DFT results

formula & system & functional & remark & result \\
\hline
reaction NH$_2$OH + Ge(OH)$_3$(OGe(OH)$_3$) → Ge(OH)$_3$(ONH$_2$) + Ge(OH)$_4$ in aqueous solution & 1 molar in pure water, molecules treated as undissociated, explicit solvent omitted & ωB97M-V/C-PCM//B3LYP-D4 & checked against only a few measurements & Gibbs energy of reaction at 25 °C 10.7 kJ/mol \\
reaction of Si(NH$_2$)$_3$(NHBH$_2$) with HF in water to give BH$_2$(NH$_2$) and SiF(NH$_2$)$_3$ & 1 molar in pure water, molecules treated as undissociated, explicit solvent omitted & r2SCAN-D4/SMD//B3LYP-D4 & ωB97M-V favors borates' fluorination far too much, to judge by measurements; the continuum hydrates HF too weakly & Gibbs energy of reaction at 25 °C -107.2 kJ/mol \\
aqueous reaction H2O2 + H14Si9 (SMILES [SiH2]1[SiH]2[SiH2][SiH]3[SiH2][SiH]1[SiH2][SiH]3[SiH2]2) → H2O + H14OSi9 (SMILES O1[SiH]2[SiH2][SiH]3[SiH2][SiH]1[SiH2][SiH]([SiH2]2)[SiH2]3) & 1 molar in pure water, molecules treated as undissociated, explicit solvent omitted & PBE0-D3(BJ)/SMD//B3LYP-D4 & checked against only a few measurements & Gibbs energy of reaction at 25 °C -445.7 kJ/mol \\
the aqueous reaction H2O2 + Ge(OH)2(SiH3)2 → H2O + Ge(OH)2(SiH3)(OSiH3) & undissociated molecules at 1 mol/L in pure water, no explicit solvent & r2SCAN-D4/SMD//B3LYP-D4 & checked against only a few measurements & Gibbs energy of reaction at 25 °C -448.8 kJ/mol \\
reaction NH$_3$ + Sn(OH)$_2$(CH$_3$)(OSn(OH)$_2$(CH$_3$)) → Sn(OH)$_2$(CH$_3$)(NH$_2$) + Sn(OH)$_3$(CH$_3$) in aqueous solution & 1 molar in pure water, molecules treated as undissociated, explicit solvent omitted & r2SCAN-D4/SMD//B3LYP-D4 & checked against only a few measurements & Gibbs energy of reaction at 25 °C 25.1 kJ/mol \\
reaction of H$_2$O$_2$ with SiH$_2$(GeH$_3$)$_2$ in water to give H$_2$O and SiH$_2$(GeH$_3$)(OGeH$_3$) & 1 molar in pure water, molecules treated as undissociated, explicit solvent omitted & DLPNO-CCSD(T)/CBS//B3LYP-D4 plus ωB97M-V/SMD solvation & checked against only a few measurements & Gibbs energy of reaction at 25 °C -424.5 kJ/mol \\
the aqueous reaction Si(CH3)3(OSiH3) + NH3 → Si(CH3)3(NH2) + SiH3(OH) & undissociated molecules at 1 mol/L in pure water, no explicit solvent & r2SCAN-D4/SMD//B3LYP-D4 & checked against only a few measurements & Gibbs energy of reaction at 25 °C 61.6 kJ/mol \\
the aqueous reaction HF + Si(OH)2(NH2)(OSiH3) → SiF(OH)2(NH2) + SiH3(OH) & undissociated molecules at 1 mol/L in pure water, no explicit solvent & DLPNO-CCSD(T)/CBS//B3LYP-D4 plus ωB97M-V/SMD solvation & checked against only a few measurements; the continuum hydrates HF too weakly & Gibbs energy of reaction at 25 °C -31.0 kJ/mol \\
aqueous conversion of SiH(NH$_2$)$_2$(NHSiH$_3$) and H$_3$PO$_4$ into SiH$_3$(NH$_2$) and P(O)(OH)$_2$(OSiH(NH$_2$)$_2$) & 1 molar in pure water, molecules treated as undissociated, explicit solvent omitted & r2SCAN-D4/SMD//B3LYP-D4 & checked against only a few measurements & Gibbs energy of reaction at 25 °C -63.6 kJ/mol \\
the aqueous reaction HF + SiH(OH)(NH2)(SiH3) → SiF(OH)(NH2)(SiH3) + H2 & undissociated molecules at 1 mol/L in pure water, no explicit solvent & LC-ωPBE-D3(BJ)/SMD//B3LYP-D4 & checked against only a few measurements; the continuum hydrates HF too weakly & Gibbs energy of reaction at 25 °C -120.7 kJ/mol \\
the aqueous reaction HBr + Te(GeH3)(GeH2OH) → TeH(GeH3) + GeH2Br(OH) & undissociated molecules at 1 mol/L in pure water, no explicit solvent & DLPNO-CCSD(T)/CBS//B3LYP-D4 plus ωB97M-V/SMD solvation & checked against only a few measurements & Gibbs energy of reaction at 25 °C -24.4 kJ/mol \\
reaction of H$_2$O$_2$ with InCl$_2$(SbH$_2$)(H$_2$O) in water to give H$_2$O and InCl$_2$(OSbH$_2$)(H$_2$O) & 1 molar in pure water, molecules treated as undissociated, explicit solvent omitted & PBE0-D3(BJ)/SMD//B3LYP-D4 & checked against only a few measurements & Gibbs energy of reaction at 25 °C -260.1 kJ/mol \\
reaction of HF with Si(NH$_2$)$_3$(NHSiH$_3$) in water to give SiH$_3$(NH$_2$) and SiF(NH$_2$)$_3$ & 1 molar in pure water, molecules treated as undissociated, explicit solvent omitted & ωB97M-V/SMD//B3LYP-D4 & checked against only a few measurements; the continuum hydrates HF too weakly & Gibbs energy of reaction at 25 °C -86.1 kJ/mol; electronic energy of reaction -73.3 kJ/mol \\
reaction of HF with SiH$_3$(GeH$_3$) in water to give SiH$_2$F(GeH$_3$) and H$_2$ & 1 molar in pure water, molecules treated as undissociated, explicit solvent omitted & PBE0-D3(BJ)/SMD//B3LYP-D4 & checked against only a few measurements; the continuum hydrates HF too weakly & Gibbs energy of reaction at 25 °C -72.0 kJ/mol \\
reaction of HF with SiH$_3$Cl in water to give HCl and SiH$_3$F & 1 molar in pure water, molecules treated as undissociated, explicit solvent omitted & ωB97M-V/C-PCM//B3LYP-D4 & checked against only a few measurements & Gibbs energy of reaction at 25 °C -30.1 kJ/mol \\
reaction of HCl with SiF$_3$(NHSiH$_3$) in water to give SiF$_3$Cl and SiH$_3$(NH$_2$) & 1 molar in pure water, molecules treated as undissociated, explicit solvent omitted & ωB97M-V/SMD//B3LYP-D4 & checked against only a few measurements & Gibbs energy of reaction at 25 °C 1.3 kJ/mol; electronic energy of reaction 3.2 kJ/mol \\
reaction of HCl with Ga(OH)$_2$(PH$_2$)(H$_2$O) in water to give PH$_3$ and GaCl(OH)$_2$(H$_2$O) & 1 molar in pure water, molecules treated as undissociated, explicit solvent omitted & ωB97M-V/C-PCM//B3LYP-D4 & checked against only a few measurements & Gibbs energy of reaction at 25 °C -82.6 kJ/mol \\
reaction H$_2$O + Ti(OH)$_2$(OOH)(NHTi(OH)$_3$) → Ti(OH)$_3$(OOH) + Ti(OH)$_3$(NH$_2$) in aqueous solution & 1 molar in pure water, molecules treated as undissociated, explicit solvent omitted & LC-ωPBE-D3(BJ)/SMD//B3LYP-D4 & checked against only a few measurements & Gibbs energy of reaction at 25 °C -44.3 kJ/mol \\
reaction of CH$_3$C(O)OOH with GeHF$_3$ in water to give CH$_3$COOH and GeF$_3$(OH) & 1 molar in pure water, molecules treated as undissociated, explicit solvent omitted & ωB97M-V/SMD//B3LYP-D4 & checked against only a few measurements & Gibbs energy of reaction at 25 °C -352.1 kJ/mol; electronic energy of reaction -359.7 kJ/mol \\
the aqueous reaction HCl + Ge(OH)3(NHGeH3) → GeH3(NH2) + GeCl(OH)3 & undissociated molecules at 1 mol/L in pure water, no explicit solvent & DLPNO-CCSD(T)/CBS//B3LYP-D4 plus ωB97M-V/SMD solvation & checked against only a few measurements & Gibbs energy of reaction at 25 °C -37.8 kJ/mol \\
the aqueous reaction HF + W(O)2(OH)(OW(O)2(OH)) → W(O)2F(OH) + W(O)2(OH)2 & undissociated molecules at 1 mol/L in pure water, no explicit solvent & LC-ωPBE-D3(BJ)/SMD//B3LYP-D4 & checked against only a few measurements; the continuum hydrates HF too weakly & Gibbs energy of reaction at 25 °C -10.4 kJ/mol \\
reaction of H$_2$O$_2$ with SiH(SiH$_3$)(OSiH$_3$)$_2$ in water to give H$_2$O and Si(OH)(SiH$_3$)(OSiH$_3$)$_2$ & 1 molar in pure water, molecules treated as undissociated, explicit solvent omitted & LC-ωPBE-D3(BJ)/SMD//B3LYP-D4 & checked against only a few measurements & Gibbs energy of reaction at 25 °C -449.0 kJ/mol \\
reaction of HBr with GaCl$_2$(AsH$_2$)(H$_2$O) in water to give AsH$_3$ and GaBrCl$_2$(H$_2$O) & 1 molar in pure water, molecules treated as undissociated, explicit solvent omitted & ωB97M-V/C-PCM//B3LYP-D4 & checked against only a few measurements & Gibbs energy of reaction at 25 °C -58.4 kJ/mol \\
the aqueous reaction CH3C(O)OOH + SiH(SiH3)2(OSiH3) → CH3COOH + Si(OH)(SiH3)2(OSiH3) & undissociated molecules at 1 mol/L in pure water, no explicit solvent & r2SCAN-D4/SMD//B3LYP-D4 & checked against only a few measurements & Gibbs energy of reaction at 25 °C -420.6 kJ/mol \\